compound, space group, system, theory, remark, result
HfO2, Pca2_1, "silicon at the hafnium position adjacent to a vacant oxygen site (Si_Hf–Va_O), charge -3, spin 1/2, on the O site with 3 Hf at a mean 2.10 Å, about C1 symmetry, nucleus: Hf with 7 O at 2.06 to 2.26 Å, 5.48 Å from the atom with the most spin", HSE06, the electron may be partly the host's own, net spin on the atom (in its Voronoi cell) 0.007 electrons; net s spin on the atom (in its PAW sphere) 0.001 electrons; net d spin on the atom (in its PAW sphere) 0.006 electrons
zircon-type HfSiO4, -, "yttrium at the hafnium position adjacent to an interstitial hydrogen atom (Y_Hf–H_i), charge -1, spin 1/2, about C1 symmetry, nucleus: Y with 8 O at 2.22 to 2.41 Å and 1 H at 2.71 Å, part of the defect, 2.71 Å from the atom with the most spin", HSE06, this charge is never the stable one, net spin on the atom (in its Voronoi cell) -0.004 electrons; net s spin on the atom (in its PAW sphere) -0.001 electrons; net p spin on the atom (in its PAW sphere) -0.002 electrons; net d spin on the atom (in its PAW sphere) -0.004 electrons; net f spin on the atom (in its PAW sphere) -0.001 electrons
4H-SiC, -, "scandium at the silicon position adjacent to vanadium at the silicon position, 4H polytype, charge -1, spin 1/2, on the quasi-cubic site of Si and the quasi-cubic site of Si, about C1 symmetry, nucleus: C with 2 Si at 1.82 to 1.83 Å, 1 V at 1.88 Å and 1 Sc at 2.12 Å, 1.88 Å from the atom with the most spin", r2SCAN on HSE06 geometries, -, net spin on the atom (in its Voronoi cell) -0.035 electrons
monoclinic ZrO2, -, "fluorine at the oxygen position adjacent to niobium at the zirconium position (F_O–Nb_Zr), charge +1, spin 1/2, on the O site with 3 Zr at a mean 2.09 Å, about C1 symmetry, nucleus: Zr with 7 O at 2.05 to 2.31 Å, 3.5 Å from the atom with the most spin", DD-PBE0 on HSE06 geometries, -, net spin on the atom (in its Voronoi cell) 0.003 electrons
alpha-quartz SiO2, -, "germanium at the silicon position adjacent to tin at the silicon position (Ge_Si–Sn_Si), charge -1, spin 1/2, about C1 symmetry, nucleus: O with 1 Ge at 1.71 Å and 1 Sn at 2.08 Å, 2.08 Å from the atom with the most spin", r2SCAN on HSE06 geometries, "a lower, rearranged state exists", net spin on the atom (in its Voronoi cell) 0.234 electrons
rutile SnO2, P42/mnm, "Ni on Sn's site, charge +1, spin 1/2, about C2v symmetry, nucleus: Sn with 6 O at 2.02 to 2.30 Å, 2.3 Å from the atom with the most spin, mean of 2 alike", HSE06, -, net spin on the atom (in its Voronoi cell) -0.006 electrons; net s spin on the atom (in its PAW sphere) -0.002 electrons; net p spin on the atom (in its PAW sphere) -0.005 electrons; net d spin on the atom (in its PAW sphere) -0.002 electrons
diamond cubic Si, Fd-3m, "substitutional tellurium dopant adjacent to an interstitial oxygen atom (Te_Si–O_i), charge +1, spin 1/2, about Cs symmetry, nucleus: Si with 3 Si at 2.33 to 2.34 Å and 1 Te at 2.58 Å, 4.44 Å from the atom with the most spin", HSE06, probably depends on the cell's size, net spin on the atom (in its Voronoi cell) 0.068 electrons; net s spin on the atom (in its PAW sphere) 0.001 electrons; net p spin on the atom (in its PAW sphere) 0.021 electrons; net d spin on the atom (in its PAW sphere) 0.001 electrons
HfZrO4, Pc, "F on O's site next to N on O's site, polar orthorhombic phase, Hf and Zr in alternate (001) planes, charge +1, spin 1/2, on the O site with 1 Hf and 2 Zr at a mean 2.11 Å and the O site with 2 Hf and 1 Zr at a mean 2.11 Å, about C1 symmetry, nucleus: F with 2 Zr at 2.14 to 2.29 Å and 1 Hf at 2.31 Å, part of the defect, 2.85 Å from the atom with the most spin", r2SCAN on HSE06 geometries, this charge is never the stable one, net spin on the atom (in its Voronoi cell) -0.002 electrons